DFT results

Formula & Symmetry & Case & Theory & Remark & Result \\
\hline
tetragonal Ba$_2$ScGaO$_4$F$_2$ & #139 & +1% biaxial strain in the (110) plane & mBJ & doubtful & m$_h$* (harmonic average over directions) 1.335 m_0 \\
trigonal zinc mercury tin sulfide (Zn$_4$HgSnS$_6$) & #164 & - & DFT (PBE) & - & volume 19 A^3/atom \\
orthorhombic intermetallic NiSn & #62 & - & DFT (PBEsol) & - & lattice parameter a 5.898 Å; cell parameter along the b axis 3.795 Å; cell parameter along the c axis 5.786 Å; density 9.100 g/cm³; mean distance to the closest neighbouring atom 2.523 Å; minimum distance from Sn to its nearest neighbors 2.523 Å \\
orthorhombic lithium mercury chromium fluoride (Li$_2$HgCrF$_7$) & #46 & - & r2SCAN meta-GGA & - & highest spin moment of any atom 2.850 Bohr magnetons \\
trigonal magnesium mercury zinc telluride (MgHgZnTe$_3$) & #156 & -4.5% biaxial strain in the (0001) plane & PBE+D3 & without LO-TO splitting & highest optical phonon frequency at Γ 289 cm-1 \\
orthorhombic iron lead sulfide (FePb$_3$S$_4$) & #65 & - & SevenNet-0 (machine-learned potential) & - & volume 24 A^3/atom \\
Re2S2SeTe & - & sheet & PET-OMat-S (machine-learned potential) & - & enthalpy of formation -0.2 eV per atom \\
tetragonal barium strontium zirconium oxide (BaSrZr$_2$O$_6$) & #123 & - & DFT (PBEsol) & doubtful & m$_h$* (harmonic average over directions) 1.197 m_0 \\